boron-doped Si–5% Ge alloy grown at 900 °C with a dopant concentration of 10^19.23 cm⁻³ | VASP (PBEsol with hybrid band edges) | decimal logarithm of the hole number density per cubic centimetre: 19.23 | supersaturation of the dopant: -0.0547 eV
ThEu<sub>2</sub>O<sub>4</sub>Se (P4/mmm, tetragonal) | r²SCAN | cell volume per atom: 17.5 Å^3/atom
BaSrAl4 (Imm2), interstitial H | r²SCAN | H–host binding energy for a single guest atom: 0.12 eV | effective volume of one added hydrogen atom: 5.5 Å3 | change in total magnetic moment of the cell on adding one H atom: 0.00 Bohr magnetons
BaNaHTe (P-6m2, hexagonal) | HSE06 | calculated direct gap E<sub>g</sub>^dir: 3.06 eV